First-principles data

compound & system & theory & remark & Ta 4f7/2 core-level binding energy relative to EF (calibrated against one experimental peak) [eV] \\
\hline
bare cubic TaN(100), distorted & surface Ta atom (bonded to 4 N, and to O of the adsorbate; 0.1 Å below the adsorbate-free surface's top heavy atom) beside adsorbed atomic O, coverage 0.65 per nm² & PBEsol ΔSCF on r2SCAN+rVV10 geometries & its lab check passed, but had no case like this; the thin slab distorts; the surface is metastable, as it has a lower form; a lower magnetic state wasn't used; the slab is probably too thin, so it may be 0.4 eV off; its calibration, in a metal, may not carry over; a bond of the surface opens & 23.86 \\